Calculations on a neutral K-on-Rb antisite in RbKCd2As2 (space group P-3m1) (24-atom cell, from the pure elements) with LDA (remark: doubtful: it includes the strain energy of another functional's geometry) yield a ΔEf of 0.06 eV.
Calculations on V(Pt)^{0} in rhombohedral GaPtMg2O6 (space group R3, No. 146) (periodic cell with 40 atoms) with r²SCAN yield an average outward relaxation of the first-neighbor shell around the defect of 0.287 Å and a maximum host-atom displacement Δr_max of 0.356 Å.